{"compound": "CH3OH on Ru(0001) with preadsorbed ethylbenzene (1.3 molecules/nm²)", "system": "1.59 nm² cell, PhEt: ethylbenzene", "method": "rev-vdW-DF2", "remark": "this method missed its lab check on clean surfaces", "adsorption energy (negative values indicate binding) [eV]": -0.62}
{"compound": "amorphous SiO2 with 4.1×10¹⁴ OH/cm²", "system": "tricarbonyl(cycloheptatriene)molybdenum adsorbed on a full inhibitor layer of trimethoxy(propyl)silane (bound by Si(nPr)(OMe)3 + H* → SiC5H13O2* + CH4O; 2.8 per nm²), 1.45 nm² cell", "method": "optB88-vdW//r2SCAN+rVV10", "remark": "not checked against measurements; one patch of a glass that a learned potential made; the slab has a lower form", "molecular adsorption energy (negative if bound) [eV]": -0.79}
{"compound": "clean Cu(111)", "system": "one impact of a neutral 50 eV Ar atom, incident along the normal, aimed at a point 0.1 Å from the middle of the widest gap between the top atoms, on a line that passes 1.36 Å from Cu at the top and 1.47 Å from Cu at the top, slab at 0 K, depths below the host's highest atom, negative above it", "method": "r2SCAN molecular dynamics", "remark": "one trajectory, not a mean", "kinetic energy of the substrate at t = 393.1 fs [eV]": 6.42}
{"compound": "cubic indium(III) phosphide", "space_group": "No. 216", "system": "in tension along [221], other stresses relaxed", "method": "HSE06 on r2SCAN geometries", "remark": "on a coarse k-mesh that may miss the band edges", "bandgap at the r2SCAN peak stress [eV]": 0.50}
{"compound": "reaction 5 Mo((CH3)3CN)2(N(CH3)2)2(g) + 3 SiCl4(g) → Mo5Si3(s) + 10 CH3C(CH2)CH3(g) + 10 CH3NCH2(g) + 4 H2(g) + 5 N2(g) + 12 HCl(g)", "method": "ωB97M(2) with measured sublimation enthalpies and rev-vdW-DF2's formation energy of the solid", "remark": "the same calculation in ωB97M-V missed its lab check", "enthalpy change of the reaction at 298 K [eV]": 18.78}
{"compound": "vacuum-separated HfO2 (111) slab containing 4 cation planes and constructed from the cubic structure (space group Fm-3m)", "system": "bare, held to its symmetry", "method": "r2SCAN+rVV10", "remark": "not checked against measurements", "parent bulk phase energy with the monoclinic (P21/c) bulk set to zero [meV per cation]": 203.1}
{"compound": "an adlayer of Me-amd on Si-terminated IrSi(011) (axes b < a < c)", "system": "1.57 nm² cell, Me-amd: N,N'-dimethylacetamidinate", "method": "optB88-vdW//rev-vdW-DF2", "remark": "not checked against measurements; a forced packing, past saturation", "average formation energy ΔE_form per adsorbed species at 4.4 adsorbates/nm², with gaseous CH4, NH3 and H2 as references [eV]": 3.39, "average formation energy ΔE_form per adsorbed species at 5.1 adsorbates/nm², with gaseous CH4, NH3 and H2 as references [eV]": 3.77}
{"compound": "cubic iridium", "space_group": "No. 225", "system": "diffusion of interstitial hydrogen, no tunneling", "method": "RPBE + harmonic transition-state theory on rescaled r2SCAN geometries and vibrations", "remark": "the same calculation in r2SCAN missed its lab check on activation energies", "common logarithm of the diffusion constant in m² s⁻¹ at 100 °C": -12.6, "common logarithm of the diffusion constant in m² s⁻¹ at 400 °C": -10.0, "common logarithm of the diffusion constant in m² s⁻¹ at 800 °C": -8.8, "apparent activation energy of the diffusion coefficient at 400 °C [eV]": 0.42, "log₁₀ of the diffusivity prefactor in m²/s at 400 °C": -6.8}
{"compound": "Mo(CH3C(CH2)(CH3)N)((CH3)3CN) dissociation to Mo((CH3)3CN) + CH3C(CH2)(CH3)N (all species adsorbed on Mo(110))", "method": "RPBE//rev-vdW-DF2", "remark": "a ligand is bound by another atom than usual; the saddle has no imaginary mode on a rigid slab; the barrier may be too low, as DFT didn't follow the whole path", "barrier height from the adsorbed reactant to the transition state [eV]": 0.81}
{"compound": "atokite (Pd3Sn)", "system": "r2SCAN structure", "method": "r2SCAN", "ballistic conductance per unit area across the (001) plane [×10¹⁵ S/m²]": 0.162, "ballistic conductance per unit area across the (110) plane [×10¹⁵ S/m²]": 0.166, "ballistic conductance per unit area across the (111) plane [×10¹⁵ S/m²]": 0.160}
{"compound": "reaction MgCl(NCO)(g) → MgCl(g) + NCO(g)", "method": "PBE0-D3(BJ)//ωB97X-D3(BJ)", "remark": "not checked against measurements", "bond dissociation energy at 0 K [eV]": 4.57}
{"compound": "O-transfer step from adsorbed HCOOH to the W(110) surface, HCOOH* → CHOH* + O*", "method": "harmonic transition-state theory on RPBE//rev-vdW-DF2", "log10 of the forward rate constant in s⁻¹ at 200 °C": 9.7, "log10 of the forward rate constant in s⁻¹ at 300 °C": 10.3, "log10 of the forward rate constant in s⁻¹ at 400 °C": 10.8, "300 °C reverse rate constant per site at unit coverages, log10(k/s⁻¹)": -1.7, "log10 of the reactive uptake coefficient per gas-surface collision at T = 300 °C": -1.1}
{"compound": "the gas-phase reaction Ir(EtCp)(chd) → Ir(cyclo[C(CH2)CHCHCHCH])(chd) + CH3", "system": "chd: 1,3-cyclohexadiene", "method": "a collision-limit estimate on ωB97M(2)//PBE0-D3(BJ) with Lindemann falloff", "remark": "not checked against measurements", "log₁₀ k_ub (s⁻¹), upper bound at T = 300 °C and p(N2) = 100 Pa": -12.3}
{"compound": "indium zinc oxide (amorphous, 1 In per 1 Zn)", "system": "O atom (neighbours Zn at 1.98 Å (which has 4 O), In at 2.14 Å (5 O), In at 2.15 Å (5 O), In at 2.22 Å (5 O); 2.43 Å from the defect) at an O vacancy holding one H (charge +1; as H on metal; the missing O was bonded to 4 In; nearest metals In at 2.1 Å, In at 2.1 Å, In at 2.4 Å, In at 2.5 Å and In at 3.6 Å)", "method": "HSE06 ΔSCF on r2SCAN geometries", "remark": "not checked against measurements; a learned potential made the glass; without the cell's charged background, about 0.2 eV higher per unit of positive charge", "core-electron binding energy shift ΔCEBE of O 1s from the O mean in the defect-free film [eV]": 0.09}
{"compound": "amorphous ternary In-Sn-O oxide, In:Sn = 5:1 by atom count", "method": "DD-PBE0", "remark": "a learned potential made the glass; not checked against measurements", "optical dielectric constant": 4.13}
{"compound": "gas-phase dissociative ionization e⁻ + MoCp2(OH) → MoCp(OH)⁺ + Cp + 2 e⁻", "method": "r2SCAN-D4//ωB97X-D3(BJ)", "remark": "not checked against measurements", "thermochemical threshold E_th(0 K) [eV]": 9.14}